Computed values

We ran r2SCAN meta-GGA on the 193Ir Mössbauer spectrum of Mg4IrPdGe2 in P-6m2 and found that its quadrupole splitting (QS) at the Ir site is 0.74 mm/s, its EFG tensor eigenvalue Vzz for Ir is 4.82 ×10²¹ V/m² and its asymmetry parameter η of the Ir EFG tensor is 0.00.

We ran r2SCAN meta-GGA on the 193Ir Mössbauer spectrum of KSr2IrH8 in P-3m1 and found that its quadrupole splitting (QS) at the Ir site is -0.23 mm/s, its EFG tensor eigenvalue Vzz for Ir is -1.52 ×10²¹ V/m² and its asymmetry parameter η of the Ir EFG tensor is 0.00.

When the Mössbauer signal from 197Au nuclei in Ta5Nb4Au2 in P-1 is calculated with r2SCAN meta-GGA, the quadrupole splitting (QS) at the Au site is 0.87 mm/s, the EFG tensor eigenvalue Vzz for Au is 7.98 ×10²¹ V/m² and the asymmetry parameter η of the Au EFG tensor is 0.37.

We ran r2SCAN meta-GGA on the Mössbauer signal from 193Ir nuclei in NbVNiIr in Pmmm and found that its quadrupole splitting (QS) at the Ir site is -0.62 mm/s, its EFG tensor eigenvalue Vzz for Ir is -3.95 ×10²¹ V/m² and its asymmetry parameter η of the Ir EFG tensor is 0.35.

We ran r2SCAN meta-GGA on the Mössbauer signal from 197Au nuclei in Sc2Au4Zn5 in Fmmm and found that its quadrupole splitting (QS) at the Au site is -0.62 mm/s, its EFG tensor eigenvalue Vzz for Au is -5.76 ×10²¹ V/m² and its asymmetry parameter η of the Au EFG tensor is 0.33.

We ran r2SCAN meta-GGA on the 197Au Mössbauer spectrum of Cs2CuAuF8 in Immm and found that its quadrupole splitting (QS) at the Au site is -1.45 mm/s, its EFG tensor eigenvalue Vzz for Au is -13.4 ×10²¹ V/m² and its asymmetry parameter η of the Au EFG tensor is 0.30.

When the 197Au Mössbauer spectrum of Ca2CuAuN in P21/m is calculated with r2SCAN meta-GGA, the quadrupole splitting (QS) at the Au site is -3.47 mm/s, the EFG tensor eigenvalue Vzz for Au is -31.7 ×10²¹ V/m² and the asymmetry parameter η of the Au EFG tensor is 0.45.

We ran r2SCAN+rVV10 on the Mössbauer signal from 197Au nuclei in AuAlSe2 in P21/m and found that its quadrupole splitting (QS) at the Au site is 3.78 mm/s, its EFG tensor eigenvalue Vzz for Au is 35.6 ×10²¹ V/m² and its asymmetry parameter η of the Au EFG tensor is 0.04.